1. argutite (GeO<sub>2</sub>), W<sub>Ge</sub>, charge +1, spin 1/2, about D2h symmetry, nucleus: W with 6 O at 1.92 to 1.94 Å, part of the defect and with the most spin: PBEsol on HSE06 geometries (remark: transition-metal guests' couplings missed their lab check; the orbital term is left out, and may be large; the isotropic part lacks core polarization) b(¹⁸³W) (hyperfine tensor with A∥ = a + 2b) -32.4 MHz
2. atomic N adsorbed on GaN(0001), with three F for every four top Ga atoms, coverage 0.95 per nm²: r²SCAN+rVV10 (remark: the slab has an unscreened polarization field; a bond of the surface opens) adsorbate net charge from Bader analysis -0.71 e, adsorption-induced vacuum level shift 0.04 eV, magnitude of the net Hirshfeld spin moment on the adsorbate 0.55 μB
3. isolated Fe adatom on clean β-Si<sub>3</sub>N<sub>4</sub>(0001): r²SCAN+rVV10 (remark: this method missed its lab check on barriers; the surface is metastable, as it has a lower form) lowest hopping diffusion barrier 1.677 eV
4. reaction Rh(EtCp)(cod)* → Rh(cyclo[C(CHCH3)CHCHCHCH])(cod)* + H* on Rh(111) precovered with 5.7 CO per nm², 1.57 nm² cell, cod: 1,5-cyclooctadiene: optB88-vdW//rev-vdW-DF2 (remark: the same calculation in rev-vdW-DF2 missed its lab check on clean surfaces' barriers) activation barrier relative to the adsorbed reactant 0.45 eV, transition-state energy relative to that on the clean surface, both referenced to the gas phase -1.13 eV
5. bixbyite Y<sub>2</sub>O<sub>3</sub>, V<sub>Y</sub>, on the Y site with 6 O neighbours at a mean 2.28 Å, net spin 1 μB at charge -2 and 0 μB at charge -3: DD-r²SCAN (remark: one charge is never the lowest (negative U)) (3-/2-) CTL above the VBM 2.39 eV, (3-/2-) CTL below the CBM 4.43 eV
6. wurtzite ZnO, Ir<sub>Zn</sub>, net spin 2 μB at charge +1 and 3 μB at charge 0: DD-r²SCAN generalized coordinate change ΔQ, charge states +1/0 8.21 amu^½ Å, peak atomic displacement for the +1/0 charge-state pair 0.85 Å
7. oxidation of the Si–Sn bond in the SiGeSn cluster model SiH<sub>3</sub>-SnH<sub>3</sub> by HO<sub>2</sub>⁻ in water, 3 further explicit waters, etchant at 1 mol/L, multistep oxidation: B3LYP-D4/C-PCM (remark: this method missed its lab check) free energy rise between the two structures that determine the ωB97M-V barrier (25 °C) 22.8 kJ mol⁻¹
8. Cd1 Mg3 Te4 (#215), Sn<sub>Mg</sub>, an ordered alloy: hybrid DFT (HSE06) q<sub>max</sub> (stable charge states) 2 e, lower limit of the stable charge states 0.00 e
9. (101) face of α-cristobalite (SiO<sub>2</sub>) bearing 4.9 single silanols (≡Si–OH) per square nanometre, reaction O-AlMe2* + H2O2 → O-AlMe(OOH)* + CH4 (co-reactant's ligand exchange; following O-H* + AlMe3 → O-AlMe2* + CH4; the grafted Al is bonded to one O and one OH of the surface), 1.63 nm² cell: transition-state theory on rev-vdW-DF2//r²SCAN+rVV10 (remark: r2SCAN+rVV10 missed its lab check on barriers) log10 of the barrier-crossing rate in s⁻¹ per vacant site from the gas phase at 100 °C and 1 Torr 4.2, log10 of the barrier-crossing rate in s⁻¹ per vacant site from the gas phase at 200 °C and 1 Torr 3.7, log10 of the barrier-crossing rate in s⁻¹ per vacant site from the gas phase at 300 °C and 1 Torr 3.3, log10 of the barrier-crossing rate in s⁻¹ per vacant site from the gas phase at 400 °C and 1 Torr 3.1, base-10 logarithm of the forward reaction rate constant (s⁻¹) from the adsorbed complex at 100 °C 4.8, base-10 logarithm of the forward reaction rate constant (s⁻¹) from the adsorbed complex at 200 °C 6.4
10. gallium vacancy in the vicinity of the interface between a pseudomorphic Al<sub>0.5</sub>Ga<sub>0.5</sub>N layer and GaN(0001), 4.1 Å into the Al0.5Ga0.5N from interface 1, the Ga face, (0001), of GaN against Al0.5Ga0.5N, at a site bonded to 4 N: TASK (remark: one site in one model; one charge is only metastable; a broken-symmetry spin state; the same calculation in HSE06 missed its lab check) thermodynamic charge transition level ε(+1/0) referenced to the GaN valence band maximum -0.01 eV
11. adsorbed C2 on CoAl(110) (mixed Al/Co termination, Al precoverage 14.3 nm⁻²), 0.91 nm² cell: optB88-vdW//rev-vdW-DF2 (remark: the same calculation in rev-vdW-DF2 missed its lab check on clean surfaces; an adsorbed state may be short-lived; the program warned about an electronic state) ΔΔE_ads vs. clean surface (positive = weaker binding) 0.25 eV
12. m-phase HfO<sub>2</sub> (P21/c) containing magnesium at 6.25% and molybdenum at 6.25% of all cations, stress-free, one quasi-random Hf28Mg2Mo2O64 cell: r²SCAN+rVV10 average Bader charge of Mg 1.77 e, average Bader charge of Hf 2.72 e, average Bader charge of Mo 2.86 e, average Bader charge of O -1.33 e
13. diamond cubic Si (#227), (Co<sub>i</sub>–Zn<sub>Si</sub>) defect complex, charge -1, spin 1, about C3v symmetry, nucleus: Si with 4 Si at 2.34 to 2.39 Å and 1 Co at 2.48 Å, 2.48 Å from the atom with the most spin, mean of 3 alike: PBEsol on HSE06 geometries Voronoi spin population of the atom 0.015 electrons
14. interface-adjacent O vacancy for o-HfO<sub>2</sub>(100) on a-SiO<sub>2</sub>, 3.0 Å into the orthorhombic HfO2 from interface 2, at a site bonded to 4 Hf: hybrid DFT (HSE06) (remark: one site in one model; this method missed its lab check) CTL (0/-2) relative to the o-HfO<sub>2</sub> VBM 5.22 eV, E<sub>CBM</sub>(orthorhombic HfO<sub>2</sub>) − ε(0/-2) 0.81 eV, (0/-2) charge transition level above the VBM of amorphous SiO<sub>2</sub> 5.63 eV, (0/-2) charge transition level below the CBM of amorphous SiO<sub>2</sub> 1.84 eV
15. a-InGaZnO (In:Ga:Zn = 3:2:1), O atom (bonded to 3 In and 2 Zn; 2.32 Å from the defect) at an O vacancy (charge 0; the missing O was bonded to 2 In, 1 Ga and 1 Zn; nearest metals In at 1.7 Å, Ga at 1.8 Å, Zn at 2.2 Å, In at 2.4 Å and In at 3.4 Å): DFT (r2SCAN) (remark: not checked against measurements; a learned potential made the glass; with the core hole its sign may differ) initial-state O 1s core-level shift (CLS) from the mean O binding energy in the defect-free film -0.02 eV, O 1s BE shift (initial state only, same atom, defective minus pristine) 0.41 eV
16. hydroxylated m-ZrO<sub>2</sub>(-111) slab carrying 2.3 terminal OH, 2.3 bridging OH and 2.3 H<sub>2</sub>O per square nanometre, reaction O-H* + WF6 → O-WF5* + HF (first ligand exchange), 1.33 nm² cell: r²SCAN+rVV10 d(W–O) of the new bond in the product 1.77 Å
17. decomposition of surface-bound BH<sub>3</sub> to surface-bound BH<sub>2</sub> and H on Ru(0001) with 11.8 coadsorbed F atoms per nm², 1.02 nm² cell: rev-vdW-DF2 (remark: not checked against measurements) reaction energy relative to isolated adsorbed species, without coadsorbate interactions 0.22 eV
18. oxidation of the Ge–Si bond in the SiGe cluster model GeH(OH)<sub>2</sub>-SiH<sub>3</sub> by ClO⁻ in water, 3 further explicit waters, etchant at 1 mol/L, multistep oxidation: LC-ωPBE-D3(BJ)/SMD//B3LYP-D4 (remark: this method missed its lab check; only the oxidant's O transfer was searched, and its Cl transfer may be much faster; ωB97M-V's barriers for Ge and SiGe are far above those from measured etch rates) overall free-energy barrier ΔG‡ (25 °C, largest climb from the reactants or any earlier minimum) 76.2 kJ mol⁻¹, log10 of the reaction rate per bond in 1/s from the Eyring equation at 25 °C with 1 M etchant -0.6
19. interstitial H in amorphous SnO2, 156-atom sample no. 2, Fermi level at the conduction band minimum, against ½H2: hybrid DFT (HSE06) (remark: a learned potential made the glass; not checked against measurements) E<sub>f</sub> at the most stable site (q = +1) -1.97 eV, formation energy at the most stable site in charge state -1 (hydride only at charge -1) 0.67 eV
20. ideal, defect-free fcc Ag, pulled normal to (111) at 0 K with the lateral lattice held and no shear, in its smallest cell, which allows no slip, tension positive: RPBE stress along the loading direction at 0% strain -0.1 GPa, stress along the loading direction at 3% strain 3.0 GPa, stress along the loading direction at 6% strain 5.4 GPa, stress along the loading direction at 9% strain 7.1 GPa, stress along the loading direction at 12% strain 8.3 GPa, stress along the loading direction at 15% strain 9.0 GPa
21. clean InAs(001)-β2(2×4), reaction Al(CH3)3(g) → Al(CH3)2* + CH3* (dissociative adsorption) at the two atoms of one dimer (bare As and bare As), the dimer is a top one, 2.96 nm² cell: r²SCAN+rVV10 zero-point energy correction to the activation energy from the adsorbed state -0.01 eV, ZPE(TS) − ZPE(separated reactants) 0.04 eV, zero-point correction to E<sub>ads</sub> before reaction 0.05 eV, change in the product's energy relative to the separated reactants on including ZPE 0.08 eV
22. the reaction Ru(chd)(CO)3* → Ru(chd)(CO)2* + CO* on Al-terminated RuAl(100) precovered with 1.2 chd per nm², 1.61 nm² cell, chd: 1,3-cyclohexadiene: harmonic transition-state theory on r²SCAN+rVV10//rev-vdW-DF2 (remark: the same calculation in rev-vdW-DF2 missed its lab check on clean surfaces' barriers; the saddle has no imaginary mode on a rigid slab; any barrier to entering the layer is left out; DFT didn't follow the whole path; may be too fast, as any rise to the separated fragments isn't counted) log10(reaction probability per collision from the gas) at 300 °C, site blocking by the layer ignored -3.4
23. vitreous Ta<sub>2</sub>O<sub>5</sub>, reaction Ta-O + CH3OH → Ta-OCH3 + H-O of one molecule with one Ta-O bond, at one 1.84 Å bond picked as typical, with the attacked Ta bonded to 6 O, and the leaving O to 2 Ta at an angle of 145° to the bond, in the product: r²SCAN+rVV10 (remark: a learned potential made the glass; other bonds change too; the attacked bond doesn't fully break) net atomic charge on the attacked Ta (Bader) 2.97 e, Bader charge on the leaving O atom -1.28 e, Bader effective charge of the O atom originating from the molecule -1.17 e, Bader charge q(H) of the transferred atom 0.66 e
24. extra Rb atom in porous organosilicate glass (SiCOH) with two methyl groups to three Si, mean over cells' lowest sites: DFT (r2SCAN) (remark: not checked against measurements; the glass is a bond-switching model; charge or spin leaves the guest in some cells) (0/+) CTL above the VBM 5.35 eV
25. 4H-SiC, Nb<sub>Si</sub>, 4H polytype, charge 0, spin 1/2, on the quasi-cubic site of Si, about C1 symmetry, nucleus: C with 3 Si at 1.86 to 1.87 Å and 1 Nb at 2.12 Å, 2.12 Å from the atom with the most spin: DD-PBE0 on HSE06 geometries (remark: not fully relaxed) carbon-13 contact hyperfine coupling -13.8 MHz, b(¹³C) (where A∥ = a + 2b) 1.21 MHz, Voronoi spin population of the atom 0.029 electrons
26. cubic In<sub>2</sub>O<sub>3</sub>, (Mg<sub>In</sub>–Al<sub>In</sub>) defect complex, charge 0, spin 1/2, on the In site with 6 O at a mean 2.18 Å and the In site with 6 O at a mean 2.19 Å, about C1 symmetry, nucleus: In with 6 O at 2.13 to 2.35 Å, 2.35 Å from the atom with the most spin: hybrid DFT (HSE06) (remark: a lower, rearranged state exists; the isotropic part lacks core polarization) principal ¹¹⁵In hyperfine coupling constant of smallest magnitude -34.4 MHz, ¹¹⁵In A-tensor principal component (middle in magnitude) -36.1 MHz, ¹¹⁵In HFC tensor principal value of greatest magnitude -41.2 MHz
27. hexagonal La<sub>2</sub>O<sub>3</sub> (#164), O<sub>i</sub>, net spin 1 μB at charge -1 and 0 μB at charge -2: HISS (remark: one charge is never the lowest (negative U); the host also self-traps holes; such values missed their lab check) vertical emission energy for radiative hole capture at charge state -2 0.82 eV, vertical hole photoionization energy of the defect in charge state -1 3.61 eV
28. nitrogen interstitial in the subsurface region of PtSi(011) (Si-terminated), axes b < a < c, 1.3 N atoms/nm², most stable site 2.37 to 4.73 Å deep: rev-vdW-DF2 (remark: this method missed its lab check on pure metals; reference state: metastable, as a structure with a displaced host atom lies lower) ΔE relative to on-surface N 0.17 eV
29. InGaZnO4 (R3m) with Te on 11.1% of the In sites (1.4×10²¹ cm⁻³), crystal with Ga and Zn in separate layers, periodic array of neutral dopants, at the undoped r2SCAN lattice, site symmetry m, no spin-orbit coupling: DFT (r2SCAN) (remark: not checked against measurements; another form is close in energy, and other methods may prefer it) penetration of the Fermi level into the conduction band of the impurity-free host with as many electrons in a uniform positive background 1.344 eV
30. vitreous TiO<sub>2</sub>, reaction Ti-O + CH3OH → Ti-OCH3 + H-O of one molecule with one Ti-O bond, at one 2.08 Å bond picked for a low transition state, with the attacked Ti bonded to 5 O, and the leaving O to 2 Ti at an angle of 143° to the bond: r²SCAN on r²SCAN+rVV10 geometries (remark: barely checked against measurements; a learned potential made the glass; other bonds change too; probably about 0.2 eV too low, to judge by coupled cluster on molecules; the search is unsure in glasses with a metal; the attacked bond doesn't fully break) E<sub>TS</sub> (vs. free gas + empty glass) 0.59 eV, activation energy relative to the molecule's lowest-energy state next to the bond 0.20 eV
31. step H<sub>2</sub>O* + Cl* → HCl* + OH* on Ni<sub>2</sub>Al<sub>3</sub>(10-11) with Al termination: harmonic transition-state theory on RPBE//rev-vdW-DF2 (remark: a lower minimum lies just before the saddle) log₁₀(k<sub>1</sub>/s⁻¹), forward step, per site with θ = 1 for each adsorbed reactant, T = 200 °C 7.2, log₁₀(k<sub>1</sub>/s⁻¹), forward step, per site with θ = 1 for each adsorbed reactant, T = 300 °C 8.3, log₁₀(k<sub>1</sub>/s⁻¹), forward step, per site with θ = 1 for each adsorbed reactant, T = 400 °C 9.0
32. w-AlN, Ta<sub>Al</sub>, charge +1, spin 1/2, about Cs symmetry, nucleus: Al with 4 N at 1.87 to 1.89 Å, 3.22 Å from the atom with the most spin, mean of 2 alike: DD-PBE0 on HSE06 geometries aluminum-27 nuclear quadrupole coupling eQV_zz/h -3.00 MHz, Voronoi spin population of the atom 0.008 electrons